DFT results

According to r2SCAN, Zr₂ZnGa₃ (space group Fmmm, orthorhombic) has a Zr 4d PDOS per atom integrated over occupied states of 3.3, a zirconium 4d band centre (filled states only, Fermi level at zero) of -2.35 eV, a Zn 3d PDOS per atom integrated over occupied states of 9.9, a zinc 3d band centre (filled states only, Fermi level at zero) of -8.01 eV, a Ga 4s PDOS per atom integrated over occupied states of 1.0 and a gallium 4s band centre (filled states only, Fermi level at zero) of -7.78 eV. At the r2SCAN level, Li₄Y₃SbS₈ (space group R3̄m, rhombohedral) shows a formation energy from the elements of -1.77 eV per atom. According to r2SCAN, Cu₂ZrGe (space group Cmcm, orthorhombic) has an average volume per atom of 15.1 Å³ per atom. At the r2SCAN level, AgAsSeS (space group Pm) shows a spectral position of the reflectivity minimum of 460 nm and a dip reflectivity R_dip of 35 %. At the r2SCAN+rVV10 level, RbTl₂TaCl₈ (space group P2/m, monoclinic) shows a V_zz at the Rb nucleus of -4.35 ×10²¹ V/m², an electric field gradient asymmetry η at the rubidium nucleus of 0.04, an absolute value of eQV_zz/h at the rubidium nucleus of 14.0 MHz, a Rb NQR frequency ν_NQR (highest line) of 7.02 MHz, a V_zz at the Tl nucleus of 19.6 ×10²¹ V/m² and an electric field gradient asymmetry η at the thallium nucleus of 0.66. According to r2SCAN, Li4AlRuO6 (space group C2) has an Al 3p PDOS per atom integrated over occupied states of 0.6, a DOS-weighted average of E − E_VBM over occupied Al 3p states of -4.40 eV, a Ru 4d PDOS per atom integrated over occupied states of 5.6, a DOS-weighted average of E − E_VBM over occupied Ru 4d states of -4.17 eV, an O 2p PDOS per atom integrated over occupied states of 5.1 and a DOS-weighted average of E − E_VBM over occupied O 2p states of -2.86 eV. At the r2SCAN level, LaCu₂GeP (space group P4/nmm, tetragonal) shows a L* (CIELAB colour) of 75, a CIELAB red-green coordinate a* of -3, a b* of -2 and a CIELAB chroma C* of 3. At the r2SCAN+U+rVV10 shifted to the HSE06 gap level, C4H12N2O6V2 (space group P21/c) shows a long-wavelength refractive index of 1.80, a high-frequency dielectric constant of 3.24, a RI at 589 nm of 1.84, a long-wavelength Δn of 0.109, a 589 nm birefringence of 0.118 and an Abbe number of 32. At the HSE06 level, Rb₂In₂As₃ (space group C2/m, monoclinic) shows a calculated band gap E_g of 0.00 eV. At the r2SCAN level, Y₂MnPd₃Si₄ (space group P4̄m2, tetragonal) shows a volume scaling exponent of the magnetic moment of 0.74 and an incompressibility K of 126 GPa. According to r2SCAN, Nb₃Co₆Si₂ (space group Im3̄m, cubic) has a plasma frequency of 2.94 eV, an rms electron group velocity at E_F of 2.26 ×10⁵ m/s, a ρ_0 × λ of 14.8 ×10⁻¹⁶ Ω m² and a spin polarization of the current of 50 %. At the r2SCAN level, Mg₅NiPd₆ (space group Immm, orthorhombic) shows a Ni magnetic moment of 0.71 μ_B. According to r2SCAN, Ti₄GeN₃ (space group P6₃/mmc, hexagonal) has an ε_2^inter(3 eV) of 7.0 and an ε_2^inter(5 eV) of 8.7. At the r2SCAN+rVV10 level, K2TaI2Br4 (space group P-1) shows a formation energy from the elements of -1.32 eV per atom. At the r2SCAN level, SrCu₂SeS (space group Cmcm, orthorhombic) shows a V_zz at the Sr nucleus of 7.46 ×10²¹ V/m², an electric field gradient asymmetry η at the strontium nucleus of 0.28, an absolute value of eQV_zz/h at the strontium nucleus of 55.0 MHz, a Sr NQR frequency ν_NQR (highest line) of 9.11 MHz, a V_zz at the Cu nucleus of -3.80 ×10²¹ V/m² and an electric field gradient asymmetry η at the copper nucleus of 0.22. At the r2SCAN+rVV10 level, PdN₂Se (space group Cmcm, orthorhombic) shows an average volume per atom of 23.1 Å³ per atom.